DFT results

formula  symmetry  case  functional  remark  vertical optical emission energy, defect to valence band, charge +2 before capture [eV]  vertical photoionisation energy for hole release from charge state +3 [eV]
monoclinic HfO2  P21/c  interstitial Au, net spin 0 μB at charge +3 and 1 μB at charge +2  HISS  one charge is never the lowest (negative U); the host also self-traps holes; such values missed their lab check  1.30  4.26